First-principles data

## Ta2S3 (tantalum sulfide) (P21/m), (1 1 0) surface, 11.4 Å slab
PBEsol results
calculated band gap: 0.0 eV

## Ru3Ir (Imm2)
LDA results
calculated band gap: 0.0 eV

## Zr6C3N2 (C2/m), (110) surface, 14.1 Å film
HSE06 results
calculated band gap: 0.0 eV

## intermetallic Ni4Zn(1 0 0) surface (I4/m), 8.3 Å slab
HSE06 results
calculated band gap: 0.0 eV

## FeCo4Ni (P3m1), (11-20) surface, 7.4 Å film
HSE12 results
calculated band gap: 0.0 eV

## Cd5STe2Se2 (C2/m)
HSE06 results
calculated band gap: 0.0 eV

## intermetallic YScIrZn, (110) thin film, ~10 Å thick, outermost Sc replaced by Hf
PBEsol results
calculated band gap: 0.0 eV

## intermetallic Zr4RhGa(1 0 0) surface (I422), 13.3 Å slab
HSE06 results
calculated band gap: 0.0 eV

## intermetallic SrLa4Mg (P4/mmm)
HSE06 results
calculated band gap: 0.0 eV

## intermetallic Zr3Ga5(1 0 0) surface (Cmcm), 8.8 Å slab
r2SCAN results
calculated band gap: 0.0 eV

## LuSbI6 (C2), two-dimensional structure, 2 layers thick
HISS results
calculated band gap: 3.5 eV

## Ni3Sn2Sb (nickel tin antimonide) (Cmcm), (1 0 0) surface, 11.8 Å slab
HSE06 results
calculated band gap: 0.0 eV

## Zr2ZnAl (Amm2), (010) surface, 10.1 Å film
HSE06 results
calculated band gap: 0.0 eV

## intermetallic La2Ir2Al3 (C2/m)
PBEsol results
calculated band gap: 0.0 eV

## intermetallic Ag5Cu (P-3m1)
r2SCAN results
calculated band gap: 0.0 eV

## intermetallic Ti3RhPt2, (110) thin film, t_film ≈ 8 Å, surface ∥ parent {110}_tet, Pd replacing the outermost Pt
HSE06 results
calculated band gap: 0.0 eV

## intermetallic BaPtMnGa (Cm)
PBEsol results
calculated band gap: 0.0 eV

## Nb12SeS3 (Fm-3)
HSE06 results
calculated band gap: 0.0 eV

## V6Mo2Mn (C2/m), (001) surface, 18.9 Å film
HSE06 results
calculated band gap: 0.0 eV

## RbAuS2 (rubidium gold sulfide) (P4/mbm), (1 0 1) surface, 14.5 Å slab
rev-vdW-DF2 results
calculated band gap: 1.1 eV

## intermetallic Ti3Mo5 (C2/m)
HSE06 results
calculated band gap: 0.0 eV

## intermetallic Sc2RuZn2(1 1 0) surface (I4/mmm), 4.5 Å slab
HSE06 results
calculated band gap: 0.0 eV

## Ta2Nb2C3 (tantalum niobium carbide), (11-20) thin film, ~8 Å thick, indexed on the ordered crystal's axes, outermost Ta replaced by Ti
PBEsol results
calculated band gap: 0.0 eV

## Rb2CuAuI4Br2 (Fmmm)
PBE0 results
calculated band gap: 2.1 eV

## intermetallic Fe2CoPdNi2, (100) thin film, ~11 Å thick, indexed on the ordered crystal's axes, outermost Ni replaced by Au
r2SCAN results
calculated band gap: 0.0 eV

## intermetallic Ru4RhPt3 (P4mm)
HSE06 results
calculated band gap: 0.0 eV

## HgGa4Sb4Te (R3m), (11-20) surface, 6.5 Å film
optPBE-vdW results
calculated band gap: 0.2 eV

## intermetallic RhNi (I41/amd)
HSEsol results
calculated band gap: 0.0 eV

## intermetallic MnFe2Ni(1 0 0) surface (I4/mmm), 3.5 Å slab
HISS results
calculated band gap: 0.0 eV

## antifluorite Li2S(1 1 0) surface, 22.1 Å slab
HSE06@PBE results
calculated band gap: 4.4 eV

## Mg3IrCu2 (P-3m1)
HSE06 results
calculated band gap: 0.0 eV

## intermetallic Y3IrAu2In3(10-10) surface (P-62m), 19.8 Å slab
LDA (VWN) results
calculated band gap: 0.0 eV